DFT results

We ran LAK on intermetallic InGa<sub>5</sub>Bi<sub>6</sub> (space group P3m1, trigonal) and found that its computed band-gap energy is 0.0 eV.
When CdHg<sub>5</sub>S<sub>4</sub>Te<sub>2</sub> (space group P3m1, trigonal) (uniaxially strained by +3% along [11-20]) is calculated with DFT-r2SCAN, the computed band-gap energy is 0.0 eV.
We ran r²SCAN+D3(BJ) on the cesium strontium calcium chloride Cs<sub>2</sub>SrCaCl<sub>6</sub> (space group Fm-3m, cubic) (remark: doubtful: it includes the strain energy of another functional's geometry) and found that its formation energy is -2.7 eV/atom.
We ran SCAN+rVV10 on WO3 (space group P-421m) (+1.5% biaxial strain in the (001) plane) and found that its computed band-gap energy is 1.9 eV. In the lab, unstrained WO3 (P21/c) shows a band gap of 2.7 eV (indirect).